DFT results

Calculations on N2H4(ads) → NH2NH(ads) + H(ads) on Mo(110) at a (CH3)3CN precoverage of 2.9 nm⁻² (supercell area of 1.75 nm²) with harmonic transition-state theory on r2SCAN+rVV10//rev-vdW-DF2 (remark: the same calculation in rev-vdW-DF2 missed its lab check on clean surfaces' barriers) yield a decadic logarithm of the forward rate coefficient in s⁻¹ at 200 °C of 9.3, a decadic logarithm of the forward rate coefficient in s⁻¹ at 300 °C of 10.0, a decadic logarithm of the forward rate coefficient in s⁻¹ at 400 °C of 10.5 and a log10 of the reverse rate coefficient in s⁻¹ per surface site at 300 °C, for unit coverages of the reacting species of -5.0. With harmonic transition-state theory on optB88-vdW//rev-vdW-DF2, we obtain for the reaction Ru(C2H5)Cp(CO)2* + O* → Ru(CH3CH)Cp(CO)2* + OH* on Ru(10-15) precovered with 5.9 O per nm² (1.69 nm² cell) (remark: the same calculation in rev-vdW-DF2 missed its lab check on clean surfaces' barriers; the layer rearranges into a higher form than its reference, and a lower one may exist; the search may have missed a lower arrangement of the layer; may be too fast, as any rise to the separated fragments isn't counted) a log10 k_fwd (s⁻¹ per site, unit coverages) at 200 °C of -0.5, a log10 k_fwd (s⁻¹ per site, unit coverages) at 300 °C of 1.8 and a log10 k_fwd (s⁻¹ per site, unit coverages) at 400 °C of 3.5. Calculations on the reaction Ir(MeCp)(chd)* → Ir(cyclo[CH2CHCHCHCHCH])(MeCp)* + H* on Ir(211) precovered with 1.6 (MeCp) per nm² (1.82 nm² cell, chd: 1,3-cyclohexadiene) with harmonic transition-state theory on RPBE//rev-vdW-DF2 (remark: an adsorbate's ring lies on the surface, and has nearly left its metal; may be too fast, as any rise to the separated fragments isn't counted; the reactant is unbound in this method, so this means little) yield a decadic logarithm of the forward rate coefficient in s⁻¹ at 200 °C of 1.4, a decadic logarithm of the forward rate coefficient in s⁻¹ at 300 °C of 3.4 and a decadic logarithm of the forward rate coefficient in s⁻¹ at 400 °C of 4.8. With harmonic transition-state theory on r2SCAN+rVV10//rev-vdW-DF2, we obtain for CH3CHCHC* dissociation to CH3CCHC* + H* at the (100) surface of rhodium (remark: the same calculation in rev-vdW-DF2 missed its lab check on barriers) a decadic logarithm of the forward rate coefficient in s⁻¹ at 200 °C of 6.3, a decadic logarithm of the forward rate coefficient in s⁻¹ at 300 °C of 7.5, a decadic logarithm of the forward rate coefficient in s⁻¹ at 400 °C of 8.3 and a log10 of the reverse rate coefficient in s⁻¹ per surface site at 300 °C, for unit coverages of the reacting species of 6.3. Calculations on the dissociation of adsorbed Co(CO)3(NO) into adsorbed Co(CO)3 and NO on Si-terminated CoSi2(111) with 5.4 preadsorbed I atoms per nm² (supercell area of 1.12 nm²) with harmonic transition-state theory on rev-vdW-DF2 (remark: this method missed its lab check on clean surfaces' barriers; only an estimate, as no saddle converged; may be too fast, as any rise to the separated fragments isn't counted) yield a decadic logarithm of the forward rate coefficient in s⁻¹ at 200 °C of -0.9, a decadic logarithm of the forward rate coefficient in s⁻¹ at 300 °C of 1.3, a decadic logarithm of the forward rate coefficient in s⁻¹ at 400 °C of 2.8 and a log10 of the reactive sticking coefficient at 300 °C, neglecting site blocking by the layer of -13.1.